First-principles data

## Au2Bi [P63/mmc]
WC results
electronic DOS in a window of about ±0.2 eV centered on the Fermi energy: 0.369 states/eV per atom

## Pt1 Si1 [F$\bar{4}$3m]
r2SCAN results
electronic DOS in a window of about ±0.2 eV centered on the Fermi energy: 0.389 states/eV per atom
mean Fermi velocity ⟨v$_F$⟩: 9.948 10⁵ m/s
total-energy difference E − E_Pnma: 265.4 meV per atom